At the optB86b-vdW on r2SCAN geometries level, Rh in solid solution in diniobium nitride (Nb<sub>2</sub>N) (#162) (chemical-potential range limited by precipitation of the pure elements or by vacancies forming spontaneously, without other compounds as competing phases) (remark: the same calculation in r2SCAN missed its lab check) shows an equilibrium activation energy Q for diffusion via Nb vacancies in the Nb-rich limit, measured from its lowest-energy site of 5.55 eV and an activation energy for Nb-vacancy-mediated diffusion at equilibrium under N-rich conditions, referenced to the most stable site of 3.97 eV.